First-principles data

adsorbate-free Ru(0001) against model SiOCH (methylated a-SiO2, 2.8 Si-bound CH3 and 1.4 OH per square nanometre), initial uptake of tricarbonyl(trimethylenemethane)ruthenium after the inhibitor iodoethane (100 Pa; a full layer wherever it stays), under 10 Pa of precursor by transition-state theory on optB88-vdW//r²SCAN+rVV10 (no better than guessing on published processes) (remark: r2SCAN+rVV10 missed its lab check on sticking probabilities; first steps on ideal surfaces, not a film's selectivity; one patch of a glass that a learned potential made; the slab may have a lower form; this approach missed its lab check on selectivity; uptake on Ru(0001) is rough; uptake on SiOCH may be too low) => log10[uptake rate on Ru(0001) / uptake rate on SiOCH] at 150 °C -2.4